First-principles data

Compound & Functional & Remark & Harmonic specific heat at 500 K [J/(g K)] & Harmonic specific heat at 600 K [J/(g K)] \\
\hline
Al$_{0.51}$Si$_{0.25}$Zr$_{0.24}$O$_{x}$ glass & r²SCAN+rVV10 & a learned potential made the glass & 0.808 & 0.850 \\